Computed values

hybrid DFT (HSE06) gives C₂Ge₆PbSi₇ (Imm2, orthorhombic) a mean atomic volume of 18.8 Å³ per atom.